Crystal	Symmetry	Case	Theory	Remark	Magnetic moment [μB per atom]
Fe₃Sn	Pm3̄m, No. 221	(111) facet, 8.6 Å thick	r²SCAN	-	2.02
CoSnF₆	R3̄, No. 148	-	r²SCAN	-	0.38
FePt₅	P4/mmm, No. 123	(110) facet, 7.7 Å thick	GGA-PBEsol	-	0.64
Mn₃Si₄	I4/mmm, No. 139	(101) facet, 8.5 Å thick	GGA-PBEsol	-	0.36
CuNiO₂	C2/m, No. 12	(100) facet, 7.2 Å thick	GGA-PBEsol	-	0.26
CrFeSb₄	P2/m, No. 10	(110) facet, 11.1 Å thick	r²SCAN	-	0.94
Mg₂Co₃Ga	-	film with its surfaces parallel to the (101̄0) planes, approximately 8 Å thick, indexed in the ordered unit cell, with Cu on the outermost Co sites	GGA-PBEsol	-	0.44
ScCr2Ga4	I4/mmm	(101) surface, 3.9 Å film	PBEsol+SOC	-	0.02
HfVO₄	P2₁/c, No. 14	(010) facet, 7.7 Å thick	HISS	-	0.17
Rb₂AgNiF₆	Fm3̄m, No. 225	(110) facet, 11.9 Å thick	r2SCAN+rVV10	-	0.10
Fe5PtPd3Ni	P4mm	-	r²SCAN	-	1.77
ZrTiSn	I4/mmm, No. 139	(100) facet, 7.9 Å thick	HSE	doubtful	0.52
Mn₃Pt₂Ni₅	Pmmm, No. 47	(110) facet, 6.3 Å thick	HSE	-	1.79
Ca₃CoMnO₆	R3̄c, No. 167	-	PBEsol+U	-	0.55
Fe₆Pt₅Ni	Immm, No. 71	-	r²SCAN	-	1.79
Na₂MoWIn₄F₁₂	I4/mmm, No. 139	-	HSE	doubtful: a missing or small moment may come from starting with too little spin, or none	0.10
Co₂PdNi₆	C2/m, No. 12	(001) facet, 21.3 Å thick	r²SCAN	-	0.94
Ir₃Co	Imm2, No. 44	(100) facet, 5.4 Å thick	HSE12s	-	1.16
BaFeN₃	C2/m, No. 12	(010) facet, 8.9 Å thick	GGA-PBEsol	-	0.04
CoCu₃	P6̄m2, No. 187	-	r2SCAN-L	-	0.39
face-centered cubic thulium	-	(001) facet, 7.5 Å thick	GGA-PBEsol	-	1.00
SrMoF₆	Fm3̄m, No. 225	(001) facet, 13.0 Å thick	HSE	-	0.25
Ir3Co4	R3m	(11-20) surface, 6.6 Å film	BEEF-vdW	-	1.07
ScCrAs₂	R3̄m, No. 166	(112̄0) facet, 7.5 Å thick	LDA	-	0.73